We ran r²SCAN on Fe-site Mn in rhombohedral Fe₃Te₈ (R-3) (1 in 9) and found that its mean density of states in a window of roughly ±0.4 eV centred on EF is 0.404 states/eV per atom, its total magnetic moment per cell is 14.97 μB and its maximum site-projected spin moment is 4.088 μB. We ran HSE on tetragonal ZnCuTi₆ (P4/mmm) and found that its mean density of states in a window of roughly ±0.4 eV centred on EF is 0.915 states/eV per atom. We ran HSE on Ni substituting for Cu (7-fold site) in SrCu3Ge2 (P63/mmc) (1 in 18) and found that its mean density of states in a window of roughly ±0.4 eV centred on EF is 0.336 states/eV per atom. We ran GGA-PBEsol on monoclinic Al₇Ag₅Y (C2) and found that its mean density of states in a window of roughly ±0.4 eV centred on EF is 0.256 states/eV per atom.